| Formula | Space group | System | Functional | Remark | Result |
|---|---|---|---|---|---|
| Cr4ZnGaS8 | I-4m2 | neutral Zn-on-S antisite defect (Zn_S) (next to 3 Cr and 1 Zn), 28-atom cell, chemical potentials of the pure elements | DFT-HSE06 | doubtful: it includes the strain energy of another functional's geometry | defect formation energy 2.78 eV |
| MgLa2Ni4Ge3 | P-4m2 | - | AM05 | - | electronic density of states near the Fermi level (within about 0.4 eV) 0.734 states/eV per atom |
| WMoRu5Co | Amm2 | Ga-on-Co substitution (Ga_Co), substitution level 1/4 | DFT-r2SCAN | - | unit-cell parameter a 4.308 Å; unit cell dimension b 5.441 Å; c lattice constant 9.362 Å; ⟨d⟩ from the doped site to its 12 NNs 2.720 Å; relative change in mean atomic volume 0.876 % |
| Ti4NiGaN2 | P-6m2 | - | PET-OMat-S (machine-learned potential) | without LO-TO splitting | highest-frequency Γ mode without LO–TO splitting 585 cm^-1 |
| La2NiPdZn | Cm | - | optB88-vdW | - | computed bandgap 0.00 eV |
| Sc3HfZn4 | P4/mmm | - | DFT-PBEsol | - | electronic density of states near the Fermi level (within about 0.4 eV) 0.809 states/eV per atom |
| Sc7As2Te2 | Imm2 | neutral As-site vacancy (V_As), 33-atom cell, chemical potentials of the pure elements | DFT-r2SCAN | - | defect formation energy 4.32 eV |
| RhNiAl2 | - | (110) film, about 12 Å thick, with Ga for the outermost Al | DFT-PBEsol | - | electronic density of states near the Fermi level (within about 0.2 eV) 0.525 states/eV per atom |
| HfCoAl5 | P4/mmm | neutral Co vacancy, 28-atom cell | DFT-PBEsol | - | electronic density of states near the Fermi level (within about 0.4 eV) 0.376 states/eV per atom |
| YCuSe2 | P3m1 | neutral interstitial H (H_i), 36 atoms/cell | DFT-r2SCAN | - | max. displacement of host atoms 0.150 Å |
| Sr4Ag4TeS3Br4 | I4mm | - | DFT-r2SCAN | - | conduction-band effective mass 0.27 m_0 |
| GaAlSb2 | C222 | neutral H interstitial, 24-atom cell, from the pure elements | DFT-PBEsol | - | defect formation energy 1.36 eV |
| MnBiSe2Br | Pnma | (001) surface, 12.7 Å film | HSEsol | not the ground state | electron affinity χ 3.90 eV |
| Cu2HgSnSeS3 | Cm | - | DFT-PBEsol | - | heat of formation -0.33 eV per atom |
| VSn2Se6 | P-31m | 2D slab, 1L | MS0 | doubtful: the cells may differ in a second way, such as a distortion that only some of them made, so their differences needn't come from the stated change | electronic density of states near the Fermi level (within about 0.2 eV) 0.303 states/eV per atom |
| Y5Sc3As8 | R-3m | neutral Sc-on-Y antisite defect (Sc_Y) (site 2 of 3), 32-atom cell, chemical potentials of the pure elements | DFT-r2SCAN | - | defect formation energy 0.41 eV |
| ScPd2Cu | I4/mmm | - | HSEsol | - | computed bandgap 0.00 eV |
| Y25Sb5Se18Cl2 | P1 | pair in the middle configuration | DFT-PBEsol | doubtful: the reference from which the result counts may be unsound | pair interaction energy E_int (negative values indicate attraction) -0.081 eV |
| AuCuAl | Ama2 | neutral Cu-site vacancy (V_Cu), 36 atoms/cell | HISS | - | electronic density of states near the Fermi level (within about 0.4 eV) 0.209 states/eV per atom |
| Pb2SnSTe2(11-20) slab | P3m1 | d_slab = 8.8 Å | DFT-r2SCAN | - | electron affinity χ 3.51 eV |
| BaMnRhAsP | C2221 | - | PBEsol+DMFT | - | largest long-lived d-shell local moment in the paramagnetic state 0.942 μ_B; instantaneous d-shell moment (maximum over sites) 2.229 μ_B; effective mass enhancement 1.772 |
| MnNi2Al4 | R-3m | neutral Mn vacancy, 28-atom cell, from the pure elements | MS-PBEl | doubtful: it includes the strain energy of another functional's geometry | defect formation energy 0.36 eV |
| Ba2Ag4SnGe3 | P-4m2 | neutral Ge interstitial (Ge_i), 30-atom cell, chemical potentials of the pure elements | rev-vdW-DF2 | doubtful: it includes the strain energy of another functional's geometry | defect formation energy 1.74 eV |
| CaPd2In7(100) slab | I4/mmm | d_slab = 4.6 Å | PET-OMat-S (machine-learned potential) | - | E_surf 0.61 J m⁻² |